According to r2SCAN meta-GGA, In₂IrBa (space group Cmcm, orthorhombic) has an absolute value of the nuclear quadrupole coupling constant of iridium of 414 MHz and a frequency of the uppermost Ir NQR line of 209 MHz.
According to r2SCAN meta-GGA, AlAu₂Mg (space group P4/mmm, tetragonal) has an absolute value of the nuclear quadrupole coupling constant of gold of 59.8 MHz and a frequency of the uppermost Au NQR line of 29.9 MHz.
At the r2SCAN meta-GGA level, La2HfIr4Si3 (space group P-4m2) shows an absolute value of the nuclear quadrupole coupling constant of hafnium of 1069 MHz and a frequency of the uppermost Hf NQR line of 229 MHz.
According to r2SCAN meta-GGA, AlAuCu₂ (space group Pmmn, orthorhombic) has an absolute value of the nuclear quadrupole coupling constant of gold of 167 MHz and a frequency of the uppermost Au NQR line of 84.3 MHz.
At the r²SCAN+rVV10 level, AuLaSb₂ (space group I4/mmm, tetragonal) shows an absolute value of the nuclear quadrupole coupling constant of gold of 50.3 MHz and a frequency of the uppermost Au NQR line of 25.1 MHz.
According to r²SCAN+rVV10, IrSr₂N (space group I4̄2d, tetragonal) has an absolute value of the nuclear quadrupole coupling constant of iridium of 1137 MHz and a frequency of the uppermost Ir NQR line of 569 MHz.
At the r2SCAN meta-GGA level, AuIrCa₂N (space group P4/mmm, tetragonal) shows an absolute value of the nuclear quadrupole coupling constant of iridium of 1096 MHz, a frequency of the uppermost Ir NQR line of 548 MHz, a principal component of the electric field gradient at the gold site of -4.46 ×10²¹ V/m², a η of the EFG at Au of 0.00, an absolute value of the nuclear quadrupole coupling constant of gold of 59.0 MHz and a frequency of the uppermost Au NQR line of 29.5 MHz.
At the r2SCAN meta-GGA level, ZnAuNb₃ (space group P2₁3, cubic) shows an absolute value of the nuclear quadrupole coupling constant of gold of 166 MHz and a frequency of the uppermost Au NQR line of 82.9 MHz.
According to r2SCAN meta-GGA, Al₄IrBa (space group Pmma, orthorhombic) has an absolute value of the nuclear quadrupole coupling constant of iridium of 217 MHz and a frequency of the uppermost Ir NQR line of 119 MHz.
According to r2SCAN meta-GGA, AlGa₂Sr₈ (space group C2/m, monoclinic) has an absolute value of the nuclear quadrupole coupling constant of aluminum of 3.64 MHz and a frequency of the uppermost Al NQR line of 1.06 MHz.
At the r²SCAN+rVV10 level, SnAuLaS (space group R3̄m, rhombohedral) shows an absolute value of the nuclear quadrupole coupling constant of gold of 75.9 MHz and a frequency of the uppermost Au NQR line of 37.9 MHz.
According to r²SCAN+rVV10, Cs3NaAu2As2 (space group Pm) has an absolute value of the nuclear quadrupole coupling constant of gold of 688 MHz and a frequency of the uppermost Au NQR line of 345 MHz.
At the r2SCAN meta-GGA level, CaIrP (space group P213) shows an absolute value of the nuclear quadrupole coupling constant of iridium of 582 MHz and a frequency of the uppermost Ir NQR line of 291 MHz.
At the r²SCAN+rVV10 level, ordered Mg₀.₅Hg₀.₅SnAs₂ (space group I4̄, tetragonal) shows an absolute value of the nuclear quadrupole coupling constant of mercury of 27.6 MHz and a frequency of the uppermost Hg NQR line of 13.8 MHz.
At the r2SCAN meta-GGA level, PdRhBa₆ (space group P3̄1c, trigonal) shows an absolute value of the nuclear quadrupole coupling constant of palladium of 5.03 MHz and a frequency of the uppermost Pd NQR line of 1.51 MHz.
According to r2SCAN meta-GGA, ordered Mg₀.₅Hg₀.₅S (space group P3m1, trigonal) has an absolute value of the nuclear quadrupole coupling constant of mercury of 15.4 MHz and a frequency of the uppermost Hg NQR line of 7.72 MHz.
According to r2SCAN meta-GGA, Bi₂AuPd₂ (space group Immm, orthorhombic) has an absolute value of the nuclear quadrupole coupling constant of gold of 199 MHz, a frequency of the uppermost Au NQR line of 99.4 MHz and a η of the EFG at Bi of 0.11.
According to r2SCAN meta-GGA, In₆Ir₄Sr (space group I4̄2m, tetragonal) has an absolute value of the nuclear quadrupole coupling constant of iridium of 389 MHz and a frequency of the uppermost Ir NQR line of 195 MHz.
At the r2SCAN meta-GGA level, IrMoSi (space group Pnma, orthorhombic) shows an absolute value of the nuclear quadrupole coupling constant of iridium of 25.4 MHz and a frequency of the uppermost Ir NQR line of 13.4 MHz.
According to r2SCAN meta-GGA, Zn₃Ir₂Mg₂ (space group C2/m, monoclinic) has an absolute value of the nuclear quadrupole coupling constant of iridium of 91.9 MHz and a frequency of the uppermost Ir NQR line of 51.5 MHz.
According to r2SCAN meta-GGA, Hg₂MgLi₃ (space group P3̄m1, trigonal) has an absolute value of the nuclear quadrupole coupling constant of mercury of 70.1 MHz and a frequency of the uppermost Hg NQR line of 35.1 MHz.
According to r²SCAN+rVV10, Sr2LaIr (space group Amm2) has an absolute value of the nuclear quadrupole coupling constant of iridium of 255 MHz and a frequency of the uppermost Ir NQR line of 130 MHz.
According to r2SCAN meta-GGA, GaBa₈Ge₂ (space group C2/m, monoclinic) has an absolute value of the nuclear quadrupole coupling constant of germanium of 11.5 MHz and a frequency of the uppermost Ge NQR line of 1.85 MHz.
At the r²SCAN+rVV10 level, IrBa₂N (space group P4/mmm, tetragonal) shows an absolute value of the nuclear quadrupole coupling constant of iridium of 1123 MHz and a frequency of the uppermost Ir NQR line of 562 MHz.